ordered Cd<sub>0.5</sub>Hg<sub>0.5</sub>S (#156) was studied in DFT (PBEsol), where its E<sub>f</sub> equals -0.39 eV per atom.